Q: What does PET-OMAD-S+D3(BJ) (machine-learned potential) give for cadmium aluminum gallium selenide (CdAlGaSe4) in I-4?
A: The volume is 24.0 Å³ per atom.

Q: What does PET-OMAD-S+D3(BJ) (machine-learned potential) give for NaHS in P21/m?
A: The volume is 15.5 Å³ per atom.